DFT results

formula, space group, case, functional, remark, result
the reaction cyclo[C(CHCH2)CHCHCHCHCH]* + O* → cyclo[C(CHCH)CHCHCHCHCH]* + OH* on Mo(110), -, -, RPBE//rev-vdW-DF2, -, "E_TS − E_IS, with the reactants adsorbed separately as the initial state 1.44 eV"
gas-phase dissociative ionization e⁻ + InMe2(OSiH3) → InMe(OSiH3) + CH3⁺ + 2 e⁻, -, -, B2GP-PLYP-D3(BJ)//ωB97X-D3(BJ), not checked against measurements, 0 K thermochemical threshold energy 12.33 eV
monoclinic IGZO, "P2/m, monoclinic", "Sn–O complex (Sn_Ga–O_i), cation-ordered structure, lowest-energy configuration for each charge state", DD-r2SCAN, not checked against measurements, "algebraically smallest eigenvalue of P_ij, the elastic dipole tensor, in the -1 charge state with E_F at the valence-band edge (positive if the crystal expands) 15.2 eV; second-largest principal value of the elastic dipole tensor P_ij at q = -1 with the Fermi level at the valence band edge (positive sign for expansion) 23.8 eV; elastic dipole tensor, max. principal value (q = -1, E_F at VBM, > 0 for expansion) 25.8 eV"
gaseous Ga2(mmp)2(Me)4 in the saturated vapor over solid Ga2(mmp)2(Me)4, -, "molecular solid in P21/c, primitive cell of 2 formula units, assumed to pack like the corresponding indium compound", rev-vdW-DF2, "this method missed its lab check on differences between like compounds; melting and decomposition are ignored; this method overstates metal-organics' vapor pressures, on average over tenfold; this functional's sublimation energies depend on the pseudopotentials", mole fraction in the saturated vapor at a total pressure of 1 Torr 0.99
"one Ru atom on suspended graphene with a H-saturated double vacancy, each of its 4 edge atoms bearing one H", -, -, RPBE on r2SCAN+rVV10 geometries, not checked against measurements; a trap on the path costs more to leave; leaving the opening costs more, through-sheet diffusion barrier from where the atom lands 0.08 eV
production of SH⁻ plus AsH2 by dissociative attachment of a free electron to vapor-phase AsH2(SH), -, -, PBE0-D3(BJ)//ωB97X-D3(BJ), not checked against measurements, 0 K thermochemical threshold energy 0.39 eV
NH2NH adsorbed on the Ru(10-15) surface, -, -, r2SCAN+rVV10//rev-vdW-DF2, the same calculation in rev-vdW-DF2 missed its lab check, formation energy relative to NH3(g) and H2(g) -0.06 eV
"W(NtBu)2(NMe2)2 adsorbed on Si(100)-(2×1), with one Cl on each dimer atom", -, "coverage 0.42 per nm², intact", r2SCAN+rVV10, "not checked against measurements; the gap nearly closes, so it's sensitive to the cell and method", binding energy to the surface (negative if bound) -0.61 eV